crystal	symmetry	system	functional	remark	result
thermal ALD of Mo on Mo(110) from Mo(CH2CHCHCH2)3, then NH3, then H2	-	doses: 10 Pa for 2 s then 100 Pa for 10 s then 100 Pa for 10 s, with 5 s purges	a mean-field microkinetic model on rev-vdW-DF2 (worse than guessing on published processes)	this model missed its lab check; the precursor already loosens a ligand as it lands; the model has no sink for the precursor's carbon, so any that stays limits growth; no growth of Mo, with solid MoC favoured; that may be false, as this functional puts deposition too far uphill	net Mo loading per cycle at T = 100 °C 0.00 atoms/nm²; net Mo loading per cycle at T = 200 °C 0.00 atoms/nm²; net Mo loading per cycle at T = 300 °C 0.014 atoms/nm²; net Mo loading per cycle at T = 400 °C 0.039 atoms/nm²
zirconium monosilicide	Cmcm, #63	V_ZrV_Si	RPBE	the same calculation in r2SCAN missed its lab check on diffusion in compounds	effective formation energy at 300 °C and exact stoichiometry 3.60 eV
a free-standing (111) film of 5 cation layers cut from cubic P-43m HfO2	-	with 4 H2O taken up on each face per 44 Å² cell	r2SCAN+rVV10	not checked against measurements; the film left that phase as it relaxed, and what it became depends on the search	surface excess stress per side of the slab, parallel to the 7.16 Å cell axis (negative if compressive) -4.72 N/m; excess stress per surface transverse to the 7.16 Å cell edge (positive values tensile) 4.88 N/m; absolute off-diagonal in-plane component of the excess stress tensor per face, with one axis along the 7.16 Å cell edge 3.62 N/m
adsorbate-free Mo(110) against model SiOCH (methylated a-SiO₂, 2.8 Si-bound CH₃ and 1.4 OH per square nanometre)	-	initial uptake of MoF6 with no inhibitor, partial pressure of the precursor: 10 Pa	transition-state theory on rev-vdW-DF2//r2SCAN+rVV10 (no better than guessing on published processes)	this method missed its lab check on sticking probabilities; first steps on ideal surfaces, not a film's selectivity; one patch of a glass that a learned potential made; the slab may have a lower form; this approach missed its lab check on selectivity; uptake on Mo(110) may be too high	log10 uptake rate on Mo(110) minus log10 uptake rate on SiOCH at 250 °C 9.6; log10 uptake rate on Mo(110) minus log10 uptake rate on SiOCH at 400 °C 8.4; log10 uptake rate on Mo(110) minus log10 uptake rate on SiOCH at 550 °C 7.7
an adlayer of NH2 on Ir(211)	-	1.09 nm² cell	r2SCAN+rVV10//rev-vdW-DF2	-	E_form per adsorbate (mean, 12.8 nm⁻², reference states NH₃(g), H₂(g)) -0.26 eV
antipolar o-ZrO₂ (Pbca) containing 6.25% Y and 3.12% Ti on a cation basis plus compensating V_O on 1.56% of the O sublattice	-	zero pressure, one Zr₂₉Y₂TiO₆₃ SQS	HSE06 on r2SCAN+rVV10 geometries	not checked against measurements	theoretical bandgap (counting any defect levels) 4.9 eV
amorphous In-Ga-Zn-O (In:Ga:Zn = 3:2:1)	-	Ga atom (bonded to 4 O; 3.58 Å from the defect) at an O vacancy holding one H (charge -1; as H on metal; the missing O was bonded to 2 In and 2 Ga; nearest metals In at 2.0 Å, In at 2.3 Å, Ga at 2.3 Å, Ga at 2.3 Å and In at 2.9 Å)	HSE06 on r2SCAN geometries	such values missed their lab check; a learned potential made the glass; it may ionize in a larger cell; metals trap two of the electrons, and in HSE06 such forms are almost never as stable as charge +1	gallium-71 quadrupolar coupling C_Q 25.7 MHz
hydroxylated hexagonal La2O3(0001), with 10.0 OH per nm²	-	O atom (in ClMoO2; bonded to Mo, and to La of the surface; accepting an H bond from O) of the adsorbed product of the step O-H* + MoO2Cl2 → O-MoO2Cl* + HCl, coverage 0.83 per nm²	r2SCAN ΔSCF on r2SCAN+rVV10 geometries	its lab check passed, but had no case like this; one of several forms of this termination; the surface is metastable, as it has a lower form; the substrate's O line converged slowly; the product may have lower forms; a little less sure, as it converged slowly	XPS chemical shift of O 1s from the substrate component 2.17 eV; final-state contribution to the O 1s core-level shift relative to the substrate peak 0.15 eV
an adlayer of atomic Br on Hf/N-terminated HfN(100)	-	1.03 nm² cell	r2SCAN+rVV10//rev-vdW-DF2	not checked against measurements; the program warned about an electronic state	adlayer formation energy per adsorbate at 1.0/nm², with gas-phase Br₂ as the reference state -3.45 eV; adlayer formation energy per adsorbate at 1.9/nm², with gas-phase Br₂ as the reference state -3.38 eV; adlayer formation energy per adsorbate at 3.9/nm², with gas-phase Br₂ as the reference state -3.27 eV; adlayer formation energy per adsorbate at 4.9/nm², with gas-phase Br₂ as the reference state -3.24 eV; adlayer formation energy per adsorbate at 5.8/nm², with gas-phase Br₂ as the reference state -3.11 eV; adlayer formation energy per adsorbate at 7.8/nm², with gas-phase Br₂ as the reference state -3.00 eV
surface step [AlH(Me-amd)]_ads → [AlH]_ads + [Me-amd]_ads on the Cu(111) facet	-	Me-amd: N,N'-dimethylacetamidinate	rev-vdW-DF2	DFT didn't follow the whole path	Al-N separation at the saddle point for the dissociating bond 3.77 angstrom; ν_imag of the transition state (magnitude, slab frozen) 31 cm-1; q_ads(TS), net Bader charge 0.41 e; ZPE(TS) − ZPE(reactant state) -0.04 eV
4H-carborundum	-	substitutional Cd impurity at the Si site, 4H structure, h site of the Si sublattice, defect charge -2, 1 × 10^20 defects per cm³, scattering by free carriers omitted, mean over directions	HSE06 (partly with r2SCAN force constants) + T-matrix and Boltzmann transport	the same calculation in r2SCAN missed its lab check on dopants that give free carriers; the defect's scattering is probably a little low; from a small supercell, whose images affect the defect strongly	lattice thermal conductivity at room temperature with defect scattering from force-constant changes only 302 W/m-K
gaseous InMe(NMe3)	-	name: methyl(trimethylamine)indium	ωB97M-V//ωB97X-D3(BJ)	-	cation relaxation energy (E_relaxed − E_neutral geometry) -0.34 eV
3C polytype of SiC (F-43m) with phosphorus substituting for 3.12% of the silicon at a dopant density of 1.5×10²¹ cm⁻³	-	periodic dopants in charge state q = 0, undoped lattice parameters from r2SCAN, w/o SOC	LAK on r2SCAN geometries	not checked against measurements	zone-folding-corrected Fermi velocity ratio v_F(doped)/v_F(undoped band) 0.99; unfolded spectral weight at the Fermi wave vector k_F 97 %; P-projected weight of the band at E_F 6.0 %; projection of the pristine host band onto the atom the dopant replaces, at the Fermi surface 2.3 %
cyclo[C(CH₂CH₃)(O)CHCHCHCH]* → EtCp* + O* on Ru(101̄5)	-	-	RPBE//rev-vdW-DF2	-	activation energy (E_a) relative to the adsorbed reactant state 0.20 eV
diamond (carbon)	-	interstitial B atom, charge +1, defect conc. 1E20 cm-3, w/o free-carrier scattering	PBEsol (partly with r2SCAN force constants) + T-matrix and Boltzmann transport	the same calculation in r2SCAN missed its lab check on dopants that give free carriers; from a small supercell, whose images affect the defect strongly	LTC at room temperature with the defect modelled as massless and altering only the interatomic force constants 574 W/m-K
Sn(NMe2)4 adsorbed on β-Si3N4(0001) with 6.0 F and 6.0 NH per nm²	-	molecular adsorption, coverage 0.67 nm⁻²	r2SCAN+rVV10	-	distortion energy of the surface on adsorption 0.03 eV; adsorbate deformation energy 0.19 eV; E_int between the deformed adsorbate and surface -0.91 eV; ΔE_c,nl on adsorption (nonlocal dispersion term) -0.58 eV
w-GaN:Sc with Sc at 4.17% of cation sites	-	unstressed, one Ga₄₆Sc₂N₄₈ SQS, +P to −P along the lowest unconstrained path located, 48 f.u. switched	PBEsol	not checked against measurements	barrier height for polarization switching 108.6 meV per formula unit
gas-phase ion-pair formation e⁻ + HfCl3(OMe) → HfCl2(OMe)⁺ + Cl⁻ + e⁻	-	-	PBE0-D3(BJ)//ωB97X-D3(BJ)	not checked against measurements	thermodynamic threshold (T = 0 K) 8.83 eV
Si₃Ge:Sb (P-4m2, [Sb] = 2.5×10²⁰ cm⁻³, 2.08% of Ge sites)	-	ordered alloy, periodic dopants in charge state q = 0, undoped lattice parameters from r2SCAN, w/o SOC	r2SCAN	the same calculation in HSE06 missed its lab check; the sampled k-points may miss some valleys	E_F − E_V 0.775 eV; electron Drude effective mass 0.433 m₀; plasma energy E_p without background dielectric screening 0.894 eV
W5Si3-type pentavanadium trisilicide	-	r2SCAN lattice parameters and atomic positions	r2SCAN	-	ρ₀λ product along a (constant mean free path approximation) 26.3 ×10⁻¹⁶ Ω m²; (ρ₀λ)_c, constant mean free path 26.6 ×10⁻¹⁶ Ω m²; ratio λ/⟨σ⟩ of mean free path to direction-averaged conductivity (constant λ) 26.4 ×10⁻¹⁶ Ω m²
bcc Mo(110) / 3 atomic planes of N-terminated rock-salt TiN(111) / bcc W(110) junction	-	bottom layer first, 10, 9 and 10 surface cells matched in that order, strain at most 1.1%, close-packed rows parallel	PBEsol+SOC + Landauer transport	the same calculation in r2SCAN missed its lab check on sharp joins of pure metals; an idealized interface	areal resistance 2.64 fΩ m²; mean electron reflectivity seen from the lower Mo 77.1 %; mean reflection coefficient for electrons arriving from the top W layer 64.5 %; area-normalized Landauer conductance 0.2681 ×10¹⁵ S/m²
the reaction Al(CH3CH(CH2)CH3)(acac)* → Al(acac)* + CH3CH(CH2)CH3* on Al/Rh-terminated RhAl(110)	-	acac: acetylacetonate	harmonic transition-state theory on optB88-vdW//rev-vdW-DF2	the same calculation in rev-vdW-DF2 missed its lab check on barriers	log10 of the forward rate constant in s⁻¹ at 200 °C 4.2; log10 of the forward rate constant in s⁻¹ at 300 °C 6.1; log10 of the forward rate constant in s⁻¹ at 400 °C 7.4; log10 of the backward rate constant in site⁻¹ s⁻¹ at 300 °C and unit coverages 6.3
am-InGaZnO₄	-	O atom (neighbours Ga at 1.86 Å (which has 5 O), In at 2.02 Å (6 O), In at 2.11 Å (6 O)), non-defective cell, melt-quench realization 6, spectrum broadened by 1 eV, photon energies calibrated using the experimental ZnO peak	r2SCAN with a full core hole	not checked against measurements; a learned potential made the glass	O K-edge σ_abs at peak 1 of 4 0.60 Mb; peak absorption cross section at the oxygen K edge (2nd peak out of 4) 0.97 Mb; maximum cross-section of the 3rd of 4 peaks in the O K-edge absorption spectrum 0.91 Mb; σ_peak (O K-edge, peak 4 of 4) 0.37 Mb
electron-impact cracking of SOCl₂ gas to SCl₂⁺ + O + 2e⁻	-	-	B2GP-PLYP-D3(BJ)//ωB97X-D3(BJ)	not checked against measurements	thermodynamic threshold (T = 0 K) 13.70 eV
product complex of the gas-phase reaction Hf(CH3O)(MeCp)2(CH3) + Si(NH2)4 → Hf(CH3O)(MeCp)2(NH2) + Si(CH3)(NH2)3	-	singlet; second reactant: a molecular model of an amino group; surface modeled: silicon nitride	ωB97M-V//ωB97X-D3(BJ)	not checked against measurements	ΔH(298 K) relative to separated reactants -44.9 kJ/mol
aqueous conversion of [Fe(CH5N)(H2O)5]³⁺ (octahedral, sextet, ligand bound by 1 amine N) to [Fe(CH5N)(H2O)6]³⁺ (pentagonal bipyramidal, sextet, ligand bound by 1 amine N)	-	balanced by liquid water; ligand, in any protonation state: methylamine	PBE0-D3(BJ)/SMD//B3LYP-D4 with no outer waters	not checked against measurements	standard Gibbs energy difference (products − reactants) at 25 °C 43.6 kJ/mol
SiCl₂/Si(100)-p(2×2), clean surface with buckled dimers	-	coverage 0.85 per nm², reacted: split into SiCl (on Si) and Cl (on Si), 1 Si-Cl bond opened	RPBE-D3//r2SCAN+rVV10	the same calculation in r2SCAN+rVV10 missed its lab check; other products may be lower	reactive adsorption energy from the gas (negative if exothermic) -2.55 eV
gas-phase reaction SiH3(OAc) → SiH3 + OAc	-	-	ωB97M-V//PBE0-D3(BJ)	not checked against measurements	bond dissociation enthalpy at 298 K 485.2 kJ/mol; Gibbs free energy of reaction at 298 K and 1 bar 434 kJ/mol; Gibbs free energy of reaction at 500 K and 1 bar 399 kJ/mol; Gibbs free energy of reaction at 700 K and 1 bar 364 kJ/mol
bare Si(001)-2×1 surface with one Sb atom occupying the closest equivalent top-layer position that has no bond to the site	-	reaction AsH3(g) → AsH2* + H* (dissociative adsorption) at the two atoms of one dimer (bare Si and bare Si), 2.36 nm² surface cell	HSE06-D3(BJ)//r2SCAN+rVV10	r2SCAN+rVV10 missed its lab check on barriers	transition-state energy relative to the adsorbed state 0.61 eV; ΔE‡ measured from the infinitely separated reactants -0.54 eV; reverse activation barrier E_a(rev) 2.13 eV
α-quartz SiO2(0001) with 9.7 geminal silanols per nm²	-	etch step (*O)Si(OH)3 + H3PO4(g) → *OH + Si(OH)3(OPO(OH)2)(g) (H3PO4 breaking the last Si-O back bond; once the site has reacted with 1 H2O), 1.44 nm² cell	transition-state theory on HSE06-D3(BJ)//r2SCAN+rVV10 with a ωB97M-V cluster correction	r2SCAN+rVV10 missed its lab check on barriers; a barrierless path may exist; a higher saddle may lie on the way; the products lie above the transition state	common logarithm of the rate in s⁻¹ per empty site for crossing the barrier from the gas at 1 Torr and 250 °C -6.1; common logarithm of the rate in s⁻¹ per empty site for crossing the barrier from the gas at 1 Torr and 600 °C -4.6; log₁₀ of the surface reaction rate constant k (s⁻¹) from the adsorbed state at 25 °C -14.4; log₁₀ of the surface reaction rate constant k (s⁻¹) from the adsorbed state at 250 °C -3.7; log₁₀ of the surface reaction rate constant k (s⁻¹) from the adsorbed state at 600 °C 2.0
perovskite-phase SrTiO₃ with Ba occupying 6 of the Sr sites in 8 formula units	-	one quasi-random cell, stress-free, space group Cm, pseudocubic axes a ≤ b ≤ c, single domain at 0 K and fixed strain	PBEsol	the same calculation in r2SCAN+rVV10 missed its lab check; seems to include a switch that may be irreversible; the cell is polar, so this may be a frozen ferroelectric's response; omits the quantum motion that keeps real SrTiO3 non-polar	large-signal permittivity along a over ±1 MV/cm 275; field-induced polarization along a at 1 MV/cm (stiffer sense) 5.70 μC/cm2; dielectric energy density under 1 MV/cm applied in the less polarizable sense along a 2.62 J/cm³; electric-field-induced polarisation at 1 MV/cm along the softer of the ±a directions 42.80 μC/cm2; ESD at 1 MV/cm along a (softer bias polarity) 3.64 J/cm³
gas-phase dissociation SiH3(SiMe3)⁺ → SiH2(SiMe3) + H⁺	-	-	ωB97M-V//ωB97X-D3(BJ)	not checked against measurements	energy of dissociation at 0 K 8.65 eV